Calculations on indium segregated at the Cu(111)∥Al-terminated wz-AlN(0001) coincidence interface (areal solute density 1/0.72 nm⁻², commensurate 13:9 surface cells, θ = 13.9°, ε(AlN) = -2.2%, -2.2%) with r2SCAN meta-GGA (remark: not checked against measurements; an idealized interface, with no sites tried inside the AlN) yield a segregation energy from a substitutional site in bulk Cu (negative if bound) (most stable site) of -0.23 eV.

With HSE06 hybrid DFT, we obtain for C on O's site next to interstitial Cu in alpha-quartz SiO2 (P3221) (in its lowest form at each charge) (remark: the spin is unsure; the supercell may bias an open shell's anisotropy; not checked against measurements) a slope of the formation energy with tensile biaxial strain in the (001) plane (charge +1, Fermi level at the valence band top) of -78 meV/%, a slope of the formation energy with tensile strain under uniaxial stress along [100] (charge +1, Fermi level at the valence band top, minimum over orientations) of -61 meV/% and a slope of the formation energy with tensile strain under uniaxial stress along [100] (charge +1, Fermi level at the valence band top, maximum over orientations) of -21 meV/%.

With r2SCAN-D4//ωB97X-D3(BJ), we obtain for gas-phase protolytic ligand exchange between NbI5 and CH3CH(CH3)OH forming Nb(CH3CH(CH3)O)I4 and HI (remark: the same calculation in ωB97M-V missed its lab check on transition metals' reaction enthalpies) a reaction enthalpy at 298 K of -57.6 kJ/mol.

Calculations on a Ga atom (neighbours O at 1.83, 1.86 and 1.88 Å; H at 1.61 Å; nearest metal Ga at 3.05 Å; 1.61 Å from the defect) at an O vacancy holding two H (charge 0; as two H on metals; the missing O was bonded to 1 Ga and 2 Zn; nearest metals Ga at 1.9 Å, Zn at 1.9 Å, Zn at 2.1 Å, Zn at 3.1 Å and Ga at 3.3 Å) in amorphous In-Ga-Zn oxide (In:Ga:Zn = 1:1:2) with HSE06 on r2SCAN geometries (remark: such values missed their lab check; a learned potential made the glass) yield a quadrupole coupling C_Q of ⁷¹Ga of -19.2 MHz and a field-gradient asymmetry η of 0.53.

With optB88-vdW//rev-vdW-DF2, we obtain for cyclo[C(CH2O)CHCHCHCH]* → cyclo[C(CHO)CHCHCHCH]* + H* on Ir(100) (remark: not checked against measurements) a reaction energy (each species adsorbed separately) of 0.01 eV.

Calculations on the reaction Ru(dmbd)(CO)3* → Ru(CH3C(CH2)C(CH2)CH2)(CO)3* + H* on Ru(10-15) precovered with 11.8 H per nm² (1.69 nm² cell, dmbd: 2,3-dimethylbutadiene) with r2SCAN+rVV10//rev-vdW-DF2 (remark: the same calculation in rev-vdW-DF2 missed its lab check on clean surfaces' barriers; an adsorbed state may be short-lived; it may split as it lands) yield an activation barrier from the adsorbed reactant of 1.61 eV.

Calculations on an unsupported 8-cation-layer Hf0.5Zr0.5O2 (210) slab cleaved from the antipolar Pbca phase (Miller indices referred to a 10.0 × 5.2 × 5.1 Å cell, alternating Hf and Zr planes, 6 H2O adsorbed per 73 Å² cell on each surface) with r2SCAN+rVV10 (remark: not checked against measurements; sensitive to the arrangement of H) yield a mean bond length of O bound to 3 cations (at the face with the higher vacuum level) of 2.10 Å, a mean Bader charge of O bound to 3 cations (at the face with the higher vacuum level) of -1.31 e, a mean bond length of OH bound to 1 cation (at the face with the higher vacuum level) of 2.10 Å, a mean Bader charge of OH bound to 1 cation (at the face with the higher vacuum level) of -0.68 e, a mean bond length of OH bound to 2 cations (at the face with the higher vacuum level) of 2.16 Å and a mean Bader charge of OH bound to 2 cations (at the face with the higher vacuum level) of -0.69 e.

With HSE06 ΔSCF on r2SCAN+rVV10 geometries, we obtain for a C atom (in C2H5; bonded to 3 H and C) of reacted AlEt3 (split into C4H10Al (on Cu and O) and C2H5O (with O from the slab, with no bond to the surface)) on clean (111) surface of Cu2O (coverage 0.81 × 10¹⁴ cm⁻²) (remark: its lab check passed, but had no case like this; another termination may be more stable; the surface is metastable, as it has a lower form; other products may be lower) a core-level C 1s binding energy (from the vacuum level of the adsorbate-free surface, calibrated to one measured line) of 290.03 eV.